Simulation summary

| crystal | symmetry | functional | transport spin polarization for the optimal current direction [%] | maximum altermagnetic spin splitting [eV] | average altermagnetic (AM) splitting of opposite-spin bands [eV] | energy of the lowest non-altermagnetic order relative to the lowest altermagnetic order [meV per magnetic atom] |
|---|---|---|---|---|---|---|
| VOF | Pmn2<sub>1</sub> | r2SCAN+U | 0.00 | 0.00 | 0.000 | -103.9 |